DFT results

We ran PBEsol on ε-Fe2N-type tungsten semicarbide and found that its DOS within ~0.4 eV of EF is 0.546 states/eV per atom.
When a neutral Au antisite on the Cl site (AuCl) in LiAuAsCl (Pmmn) (32-atom supercell) is calculated with PBEsol, the DOS within ~0.4 eV of EF is 0.233 states/eV per atom.
When RbKBa₅Sr (Amm2) is calculated with PBEsol, the DOS within ~0.4 eV of EF is 1.509 states/eV per atom and the energy of mixing ΔE_mix (reference states: RbKBa₆ and RbKSr₆, both in space group P-6m2) is -0.605 meV atom⁻¹.
We ran PBE on Zn substituting for In in InAlSb2 (Pmm2) (1 in 8) and found that its DOS within ~0.4 eV of EF is 0.384 states/eV per atom.